Simulation summary

crystal  method  remark  energy difference between substitutional F and the most stable state of F there [eV]  energy difference between the substitutional F–vacancy pair on Rh sites and the most stable state of F there [eV]  relative stability of the F interstitial (energy above the lowest-energy F state there) [eV]
intergranular diffusion of F along the Σ5 (310)[001] symmetrical tilt boundary in fcc Rh  PBEsol  the same calculation in r2SCAN missed its lab check  0.21  1.16  0.00